DFT results

Calculations on Ca3Ru4Ge4 [I-43m] with r2SCAN meta-GGA yield a crystal density of 6.27 g/cm³, a formation energy ΔE$_{cp}$ relative to the most competing phases of 24 meV atom⁻¹, a cohesive energy of 4.83 eV per atom and a N(E$_{F}$) of 0.35 per eV per atom.